Simulation summary

Compound  Symmetry  System  Theory  Frequency at 50% cumulative lattice thermal conductivity [cm-1]  Frequency at 90% cumulative lattice thermal conductivity [cm-1]
Gd$_4$Zr$_3$O$_{12}$  No. 2  at 600 kelvin  r²SCAN  55  157
LaAlO3  Imma  at 600 K  r²SCAN  237  499